DFT results

With WC, we obtain for xenotime YPO4 in I41/amd (remark: doubtful: it includes the strain energy of another functional's geometry) an E_form of -3.08 eV per atom.